Computed values

Within PBEsol, Sc2MnAuC (P4/mmm) (remark: not the ground state) is found to have a spin polarisation near the Fermi level of -44.21 %, a Hill-averaged shear modulus GH of 76.00 GPa, a VRH-averaged elastic modulus E of 162.4 GPa, an elastic tensor component C11 of 225.6 GPa, an elastic tensor component C12 of -1.16 GPa and an elastic tensor component C13 of -18.33 GPa. Within LDA, Hg1 Ni2 Sc3 (P4/mmm) is found to have a D(E) averaged from about 0.2 eV below to about 0.2 eV above EF of 0.698 states/eV per atom. Within ωB97X, Al2 Sr1 Te4 (I422) (-1.5% biaxial strain in the (001) plane) is found to have a computed E_gap of 6.3 eV. Within LDA, WMo2 (Fd-3m) is found to have a D(E) averaged from about 0.2 eV below to about 0.2 eV above EF of 1.300 states/eV per atom. Within r²SCAN, Ga4 Li5 (P-3m1) is found to have a calculated density of 3.919 g/cm^3, an avg. NN distance rNN of 2.645 angstrom, a cell length a of 4.318 angstrom, a c lattice constant of 8.230 angstrom and an average distance from the Ga site to its 14 nearest neighbors of 2.851 angstrom. In experiments on it, the density is 3.8 g/cm³ (trigonal, X-ray diffraction) and a = 4.375, c = 8.257 Å (trigonal, X-ray diffraction). Mg1 Se1 (P4₂/mnm) (+1.6% biaxial strain in the (100) plane, other dimensions held) was studied in GW (G0W0@HSE06), where its computed E_gap equals 4.4 eV. Measurements on unstrained Mg1 Se1 (zinc blende, F-43m) find a band gap of 4.05 eV (300 K). Mo6 Nb4 Ti1 Zr1 (C2/m) was studied in PET-OMat-S (machine-learned potential), where its lowest optical phonon frequency at Γ (imaginary shown as negative) equals 121.7 cm-1. Ag1 F1 Pb1 Te1 (P4/nmm) was studied in rev-vdW-DF2, where its E_form equals -1.0 eV/atom. Within PBEsol, Br5 Ni1 Rb2 (I4mm) (on the lattice of Cs2NiBr5) is found to have an avg. NN distance rNN of 2.687 angstrom and an average distance from the Rb site to its 10 nearest neighbors of 3.692 angstrom. Ir1 Li1 Nb1 Tl1 (F-43m) was studied in TASK, where its computed lowest direct bandgap equals 1.412 eV. Within r2SCAN+D3(BJ), BiGaSO6 (P312) is found to have a lowest optical phonon frequency at Γ (imaginary shown as negative) of 86.20 cm-1, an ε∞ (isotropic average) of 4.721, a n_avg (long-wavelength limit, mean over directions) of 2.173 and a refractive index difference ne − no of 0.055. Within PET-MAD-S 1.6+D3(BJ) (machine-learned potential), As2 S2 Se1 (R-3m) is found to have an elastic tensor component C44 of 19.66 GPa and a Poisson's ratio (Hill) of 0.272. As1 Eu2 P3 Rh4 (Amm2) was studied in PBEsol (remark: without LO-TO splitting), where its top zone-centre optical mode equals 366 cm-1. Li2 Na1 P1 (R3m) was studied in r²SCAN, where its average volume per atom equals 19 Å3/atom. Au3 Nb1 Te4 (P-43m) was studied in PET-MAD-S 1.6+D3(BJ) (machine-learned potential), where its E_form equals -0.3 eV/atom. Within PBEsol, Pb7 S2 Se3 Te2 (R3m) (remark: without LO-TO splitting) is found to have a top zone-centre optical mode of 225 cm-1.